GeSi5C5Sn in R3, +2% biaxial strain in the (0001) plane, other dimensions held by DFT (PBE) => lowest optical phonon at the zone centre (negative if imaginary) 136.6 cm⁻¹, mean electronic relative permittivity 9.624, long-wavelength refractive index (mean over directions) 3.102
B6N5P in P-6m2, No. 187 by rev-vdW-DF2 => volume 10.2 Å³ per atom